Calculated properties

Within r²SCAN+rVV10, monoclinic Cl3FPb2 (C2/m, No. 12) is found to have an electron density of states mass of 0.95 m_e, an effective density of conduction states at 300 K of 2.3e+19 per cm³, a distance to the next conduction band of 0.56 eV, a hole mass of 2.6 m_e, a hole density of states mass of 4.3 m_e and an effective density of valence states at 300 K of 2.2e+20 per cm³.
KHgPuS3 (Cmcm) was studied in r²SCAN+rVV10, where its electron density of states mass equals 5.4 m_e, its effective density of conduction states at 300 K equals 3.2e+20 per cm³, its distance to the next conduction band of its spin equals 0.07 eV, its distance to the conduction bottom of the other spin equals 0.17 eV, its hole mass equals 4.5 m_e and its hole density of states mass equals 2.7 m_e.